crystal, symmetry, theory, Bader partial charge averaged over La sites [e], Bader partial charge averaged over Ti sites [e], Bader partial charge averaged over Se sites [e]
LaTi4Se8, R-3m, r2SCAN, 1.87, 1.65, -1.06